Calculated properties

formula, case, theory, remark, result
near-interface Zn_Al in an a-Al2O3/a-InGaZnO4 stack, "interface 1, depth 5.0 Å into a-Al2O3, 5 oxygen neighbors", TASK, one site in one model; shallow levels aren't counted, "q(E_F = E_VBM), a-InGaZnO4 0.00 e; q(E_F = E_CBM), a-InGaZnO4 -1 e"
m-ZrO2(-111) fluorinated to 18.0 F per nm², "ligand transfer F* + AlCl(CH3)2 → Cl* + AlF(CH3)2, which hands Cl to a top Zr atom (originally bonded to 5 F and 3 O; already with 2 Cl in place of as many F), in-plane supercell area: 1.33 nm2", r2SCAN+rVV10, "this method missed its lab check on barriers; a more strongly bound state lies off this path; the ligand ends on another atom; the starting surface has a lower form; the surface is metastable, as it has a lower form", overall barrier including desorption (largest rise from any state to a later one) 1.61 eV
clean (10-10) AlN, "reaction N2H4(g) → NH2* + NH2* (dissociative adsorption; NH2 goes to the Al atom and NH2 to the N atom) at two top atoms that face each other across a trough (bare Al and bare N), computational cell spanning 1.23 nm^2", HSE06-D3(BJ)//r2SCAN+rVV10, not checked against measurements, binding energy of the reactant to the surface (negative if bound) -2.70 eV; ΔE from reactants at infinite separation to product -2.16 eV
manganese adatom on ruthenium (10-10), -, PBEsol, the same calculation in r2SCAN+rVV10 missed its lab check on metal adatoms, "E_ad, free-atom reference (negative for exothermic adsorption) -4.389 eV"